Calculated properties

* ZrTiAs2 (space group P-6m2), P-6m2 order with 9% unlike pairs: BLYP density of states N(E) averaged over approximately E<sub>F</sub> ± 0.4 eV 0.559 states/eV per atom, E − E(P-6m2 order, 27% unlike pairs) 2.595 meV/atom
* PdAl2Si2 (space group P-3m1): revPBE (remark: doubtful: it includes the strain energy of another functional's geometry) ΔE<sub>f</sub> -0.04 eV atom⁻¹
* Ga<sub>2</sub>AlP<sub>3</sub> (space group P6<sub>3</sub>mc): PET-MAD-S 1.6+D3(BJ) (machine-learned potential) E − E(P3m1 order, 33% unlike pairs) 0.125 meV/atom
* hexagonal La<sub>2</sub>O<sub>3</sub> (space group P-3m1): PBEsol cell length a 3.905 Å, lattice constant c 6.036 Å, theoretical density 6.789 g/cm3, mean distance to the closest neighbouring atom 2.418 Å; vs lab value: a = 3.93, c = 6.11 Å (La2O3 type (D5_2)), density 6.51 g/cm³ (hexagonal, X-ray)